First-principles data

| compound | space group | case | functional | remark | formation energy [eV/atom] | observed |
|---|---|---|---|---|---|---|
| HfMo2Si6 | C222 | - | optB86b-vdW | - | -0.44 | - |
| ordered SnS1.25Se0.75 | Cm | Cm order with 46% unlike pairs | DFT-r2SCAN | doubtful: it includes the strain energy of another functional's geometry | -0.45 | - |
| Ga4Te2SeS | Pm | - | PBE+D3(BJ) | - | -0.45 | - |
| In4TeSeS2 | P3m1 | - | PET-OMAD-S+D3(BJ) (machine-learned potential) | - | -0.43 | - |
| bismuth nickel gallium oxide BiNi2GaO6 | R3 | - | PBE+U | - | -1.51 | - |
| Zr4CAs4 | I4/mmm | - | DFT-PBE | doubtful: it includes the strain energy of another functional's geometry | -0.41 | - |
| rubidium yttrium telluride RbYTe2 | P6_3/mmc | - | MACE-MPA-0 (machine-learned potential) | - | -1.43 | - |
| AgBS2 | R3m | - | PET-OMat-S (machine-learned potential) | - | 0.03 | - |
| rubidium magnesium nickel fluoride Rb3Mg2NiF9 | P6_3/mmc | - | PBE+U | - | -3.23 | - |
| Mg2SnSiO6 | R3 | - | SevenNet-0 (machine-learned potential) | - | -2.38 | - |
| high quartz (SiO2) | - | - | PBE+D3 | - | -2.75 | SiO2 (low-temperature quartz, P3121): formation enthalpy -911.5 kJ/mol, or -3.149 eV/atom (298 K) |
| In4C2TeSe | R3m | - | PET-OMAD-S (machine-learned potential) | - | 0.41 | - |